Calculated properties

Q: What does r2SCAN+rVV10 give for t-Hf0.5Zr0.5O2(100) (space group P42/nmc) between Si-terminated CoSi2(001) electrodes in short circuit (8 cation planes thick, ordered alloy, clamped to the polar phase's lattice, pseudocubic indices, fourfold axis in the plane along the polar phase's long axis, fluorite-type CoSi2 strained to fit the film, abrupt single-domain model, at the narrower of its two interfaces) (remark: not checked against measurements; the electrode is strained by up to 5.1%; the film didn't stay uniform, so its phase and any polarization are only the starting ones; the film reconstructed here)?
A: The areal density of contacts from the film's O to the electrode's Si is 7.6 per nm², the shortest length of contacts from the film's O to the electrode's Si is 1.68 Å, the mean length of contacts from the film's O to the electrode's Si is 1.69 Å, the areal density of contacts from the film's Zr to the electrode's Si is 15.1 per nm², the shortest length of contacts from the film's Zr to the electrode's Si is 2.93 Å and the mean length of contacts from the film's Zr to the electrode's Si is 3.05 Å.